Formula & Symmetry & Case & Functional & Surface formation energy [J m-2] \\
\hline
MnTi$_{2}$V$_{2}$(110) slab & I4/mmm, tetragonal & 8.5 Å thick film & DFT-r2SCAN & 2.55 \\